{"compound": "Sn₄Co₈Y₃", "space_group": "P6₃mc", "method": "DFT-r2SCAN", "electrons per atom (filled shells, Y 4d)": 2.2, "band centre from the Fermi level (filled shells, Y 4d) [eV]": -2.23, "electrons per atom (filled shells, Co 3d)": 7.8, "band centre from the Fermi level (filled shells, Co 3d) [eV]": -2.40, "electrons per atom (filled shells, Sn 5s)": 1.4, "band centre from the Fermi level (filled shells, Sn 5s) [eV]": -8.24}
{"compound": "In₃Na₂Ge", "space_group": "Cm", "method": "DFT-r2SCAN", "electrons per atom (filled shells, In 5s)": 1.2, "band centre from the Fermi level (filled shells, In 5s) [eV]": -5.62, "electrons per atom (filled shells, In 5p)": 2.2, "band centre from the Fermi level (filled shells, In 5p) [eV]": -2.77, "electrons per atom (filled shells, Ge 4s)": 1.4, "band centre from the Fermi level (filled shells, Ge 4s) [eV]": -8.45}
{"compound": "KMnAmWO6", "space_group": "P21", "method": "r2SCAN+U", "electrons per atom (filled shells, K 3p)": 5.9, "band centre from the valence band top (filled shells, K 3p) [eV]": -13.15, "electrons per atom (filled shells, Mn 3d)": 5.1, "band centre from the valence band top (filled shells, Mn 3d) [eV]": -2.80, "electrons per atom (filled shells, Am 6d)": 1.1, "band centre from the valence band top (filled shells, Am 6d) [eV]": -4.50}
{"compound": "K2GeO3", "space_group": "Cmc21", "method": "DFT-r2SCAN", "electrons per atom (filled shells, O 2p)": 5.2, "band centre from the valence band top (filled shells, O 2p) [eV]": -1.47}
{"compound": "Ni6PtSb", "space_group": "P-6m2", "method": "DFT-r2SCAN", "electrons per atom (filled shells, Sb 5p)": 3.6, "band centre from the Fermi level (filled shells, Sb 5p) [eV]": -5.39}
{"compound": "CeLiCs₂I₆", "space_group": "Fm-3m", "method": "r2SCAN+U", "electrons per atom (filled shells, Cs 5p)": 6.0, "band centre from the valence band top (filled shells, Cs 5p) [eV]": -8.00, "electrons per atom (filled shells, Ce 5d)": 1.8, "electrons per atom (filled shells, Ce 4f)": 1.2, "band centre from the valence band top (filled shells, Ce 4f) [eV]": -0.10, "electrons per atom (filled shells, I 5p)": 5.5}
{"compound": "Sc5RuZn4", "space_group": "P4/mmm", "method": "DFT-r2SCAN", "electrons per atom (filled shells, Sc 3d)": 2.1, "band centre from the Fermi level (filled shells, Sc 3d) [eV]": -1.65, "electrons per atom (filled shells, Ru 4d)": 7.6, "band centre from the Fermi level (filled shells, Ru 4d) [eV]": -2.02, "electrons per atom (filled shells, Zn 3d)": 9.9, "band centre from the Fermi level (filled shells, Zn 3d) [eV]": -7.23}
{"compound": "Ti3Ni4Bi2Sb2", "space_group": "I-42m", "method": "DFT-r2SCAN", "electrons per atom (filled shells, Bi 6p)": 3.7, "band centre from the valence band top (filled shells, Bi 6p) [eV]": -3.01, "electrons per atom (filled shells, Sb 5s)": 1.6, "band centre from the valence band top (filled shells, Sb 5s) [eV]": -10.07, "electrons per atom (filled shells, Sb 5p)": 3.8, "band centre from the valence band top (filled shells, Sb 5p) [eV]": -3.53}
{"compound": "Gd2GeB2O8", "space_group": "Pbcn", "method": "DFT-r2SCAN", "electrons per atom (filled shells, Ge 4p)": 1.0, "band centre from the valence band top (filled shells, Ge 4p) [eV]": -3.99, "electrons per atom (filled shells, B 2p)": 1.0, "band centre from the valence band top (filled shells, B 2p) [eV]": -5.05, "electrons per atom (filled shells, O 2p)": 4.9, "band centre from the valence band top (filled shells, O 2p) [eV]": -2.44}
{"compound": "CaCd4", "space_group": "Immm", "method": "DFT-r2SCAN", "electrons per atom (filled shells, Cd 4d)": 10, "band centre from the Fermi level (filled shells, Cd 4d) [eV]": -9.18}
{"compound": "AlGaTa", "space_group": "Cmcm", "method": "DFT-r2SCAN", "electrons per atom (filled shells, Ta 5d)": 4.2, "band centre from the Fermi level (filled shells, Ta 5d) [eV]": -2.36, "electrons per atom (filled shells, Ga 4s)": 1.0, "band centre from the Fermi level (filled shells, Ga 4s) [eV]": -7.01, "electrons per atom (filled shells, Ga 4p)": 2.2, "band centre from the Fermi level (filled shells, Ga 4p) [eV]": -3.81}
{"compound": "C10H15N5O6PbS2", "space_group": "P-1", "method": "r2SCAN+rVV10", "electrons per atom (filled shells, S 3p)": 3.8, "band centre from the valence band top (filled shells, S 3p) [eV]": -4.33}